Simulation summary

crystal	system	method	distance from the V atom to its nearest neighbour, As (charge 0) [Å]	displacement of the V atom from the lattice site (charge 0) [Å]
InAs	vanadium-on-indium substitution	DD-RSH-CAM	2.51	0.08